DFT results

| Crystal | Symmetry | Theory | Result |
|---|---|---|---|
| Zr8Mo4CN3 | P-3m1 | PBE | electronic DOS in a window of about ±0.4 eV centered on the Fermi energy 0.955 states/eV per atom |
| Nb4Ta3C7 | C2/m, #12 | PBEsol | ρ 10.78 g/cm3; ⟨dNN⟩ 2.215 Å; a-axis length 13.71 Å; b-axis length 3.145 Å; lattice constant c 7.702 Å; ∠(a, c) of the conventional cell 112.1 deg |
| Zn2SSe | P3m1, #156 | MACE-MPA-0 (machine-learned potential) | mean atomic volume 22.0 Å^3/atom |
| YRbOS | Pmm2, #25 | PBEsol | static k value 7.0 |